Calculated properties

formula  symmetry  functional  hole mass (harmonic mean over directions) [m_e]
In2AlP3  P1  PBE+D4  0.217